Computed values

At the PBE0-D3(BJ)//ωB97X-D3(BJ) level, the electron-induced dipolar dissociation of gaseous CH₃CCl₃ into H⁻ and rearranged CCl₃CH₂⁺ (parent molecule: 1,1,1-trichloroethane) (remark: not checked against measurements) shows a thermochemical threshold E_th(0 K) of 11.22 eV.

According to CCSD(T)//ωB97X-D3(BJ), the gas-phase dissociative ionization e⁻ + GeMe2(SiH3) → GeMe2 + SiH3⁺ + 2 e⁻ (remark: not checked against measurements; a structure keeps a stray imaginary mode) has a thermochemical threshold E_th(0 K) of 10.00 eV.

At the ωB97M-V//ωB97X-D3(BJ) level, the gas-phase dissociative ionization e⁻ + Mo(CF3)Cl5 → MoCl5⁺ + CF3 + 2 e⁻ (remark: not checked against measurements) shows a thermochemical threshold E_th(0 K) of 9.74 eV.

At the ωB97M-V//ωB97X-D3(BJ) level, the gas-phase ion-pair formation e⁻ + SiH2(SiMe3) → SiH2⁻ + SiMe3⁺ + e⁻ (remark: not checked against measurements) shows a thermochemical threshold E_th(0 K) of 7.52 eV.

At the PBE0-D3(BJ)//ωB97X-D3(BJ) level, the process e⁻ + W(OH) → W⁻ + OH (DEA, gas phase) (remark: not checked against measurements; includes a large, rough spin-orbit shift; a ground state's spin is unsure) shows a thermochemical threshold E_th(0 K) of 3.32 eV.

According to ωB97M-V//ωB97X-D3(BJ), the gas-phase dissociative electron attachment e⁻ + Pt(CO)2(NH3) → Pt(CO)(NH3)⁻ + CO (remark: not checked against measurements) has a thermochemical threshold E_th(0 K) of 0.32 eV.

At the CCSD(T)//ωB97X-D3(BJ) level, the gas-phase dissociative ionization e⁻ + CNMe → CH2NC + H⁺ + 2 e⁻ (parent molecule: methyl isocyanide) shows a thermochemical threshold E_th(0 K) of 17.67 eV.

According to CCSD(T)//ωB97X-D3(BJ), the gas-phase dissociative electron attachment e⁻ + COI2 → CI2 + O⁻ (remark: not checked against measurements) has a thermochemical threshold E_th(0 K) of 5.82 eV.

At the CCSD(T)//ωB97X-D3(BJ) level, the gas-phase dissociative electron attachment e⁻ + Hf(NH2)2(NMe2) → Hf(NH2)2⁻ + NMe2 (remark: not checked against measurements) shows a thermochemical threshold E_th(0 K) of 3.62 eV.

At the PBE0-D3(BJ)//ωB97X-D3(BJ) level, the gas-phase dissociative electron attachment e⁻ + NiPr → CH3CHN + CH3⁻ (parent molecule: isopropylnitrene) (remark: not checked against measurements) shows a thermochemical threshold E_th(0 K) of 1.01 eV.

At the r2SCAN-D4//ωB97X-D3(BJ) level, the gas-phase dipolar dissociation e⁻ + Ag(PH₃) → PH₃⁺ + Ag⁻ + e⁻ (remark: not checked against measurements) shows a thermochemical threshold E_th(0 K) of 8.78 eV.

According to B2GP-PLYP-D3(BJ)//ωB97X-D3(BJ), the gas-phase dipolar dissociation e⁻ + Ir(CO)(PH₃) → Ir(PH₃)⁻ + CO⁺ + e⁻ (remark: not checked against measurements; a ground state's spin is unsure) has a thermochemical threshold E_th(0 K) of 15.90 eV.

At the ωB97M-V//ωB97X-D3(BJ) level, the gas-phase dissociative ionization e⁻ + GaH(OMe) → GaH + OCH3⁺ (rearranged) + 2 e⁻ (remark: not checked against measurements) shows a thermochemical threshold E_th(0 K) of 9.38 eV.

According to B2GP-PLYP-D3(BJ)//ωB97X-D3(BJ), the gas-phase ion-pair formation e⁻ + RuCp(SiH3)(CO)2 → Ru(SiH3)(CO)2⁺ (rearranged) + Cp⁻ + e⁻ (remark: not checked against measurements) has a thermochemical threshold E_th(0 K) of 10.10 eV.

At the B2GP-PLYP-D3(BJ)//ωB97X-D3(BJ) level, the gas-phase dissociative electron attachment e⁻ + Hf(NEtMe)3 → Hf(NEtMe)2⁻ + NEtMe (remark: not checked against measurements) shows a thermochemical threshold E_th(0 K) of 3.90 eV.

According to ωB97M-V//ωB97X-D3(BJ), the gas-phase dissociative ionization e⁻ + 2-C5F8 → CF3CFCCCF3 + F⁺ + 2 e⁻ (parent molecule: octafluoro-2-pentyne) has a thermochemical threshold E_th(0 K) of 21.85 eV.

According to PBE0-D3(BJ)//ωB97X-D3(BJ), the WF₄(AsH₃) + O⁺ + 2e⁻ channel in the electron ionization of gas-phase WOF₄(AsH₃) (remark: not checked against measurements) has a thermochemical threshold E_th(0 K) of 20.83 eV.

At the r2SCAN-D4//ωB97X-D3(BJ) level, the gas-phase dissociative electron attachment e⁻ + Nb(vinyl)Cl4 → Nb(vinyl)Cl3⁻ + Cl (remark: not checked against measurements) shows a thermochemical threshold E_th(0 K) of 1.15 eV.

At the CCSD(T)//ωB97X-D3(BJ) level, the SnI₂ + H⁺ + 2e⁻ channel in the electron ionization of gas-phase SnHI₂ (remark: not checked against measurements) shows a thermochemical threshold E_th(0 K) of 14.80 eV.

At the PBE0-D3(BJ)//ωB97X-D3(BJ) level, the gas-phase dissociative ionization e⁻ + InMe(OSiMe3) → In(OSiMe3)⁺ + CH3 + 2 e⁻ (remark: not checked against measurements) shows a thermochemical threshold E_th(0 K) of 8.91 eV.

According to r2SCAN-D4//ωB97X-D3(BJ), the gas-phase dissociative ionization e⁻ + RhOCl2 → RhOCl + Cl⁺ + 2 e⁻ (remark: not checked against measurements) has a thermochemical threshold E_th(0 K) of 16.24 eV.

According to r2SCAN-D4//ωB97X-D3(BJ), gas-phase dissociative attachment (e + SiH₃(OH) → OH + SiH₃⁻) (remark: not checked against measurements) has a thermochemical threshold E_th(0 K) of 3.71 eV.

At the PBE0-D3(BJ)//ωB97X-D3(BJ) level, the reaction CH₂FCN(g) + e⁻ → CH₂CN⁺(g) + F⁻(g) + e⁻ (parent molecule: fluoroacetonitrile) (remark: not checked against measurements) shows a thermochemical threshold E_th(0 K) of 11.21 eV.

According to B2GP-PLYP-D3(BJ)//ωB97X-D3(BJ), the gas-phase dissociative electron attachment e⁻ + RuEt(CO) → Ru(CO)⁻ + C2H5 (remark: not checked against measurements; spin-contaminated) has a thermochemical threshold E_th(0 K) of 1.44 eV.